First-principles data

compound & space group & theory & computed Eg^dir [eV] & crystal density [g cm⁻³] & formation energy with respect to competing phases [meV atom⁻¹] \\
\hline
SnGaSbO6 & P312, #149 & HSE06 & 2.89 & 6.78 & 153 \\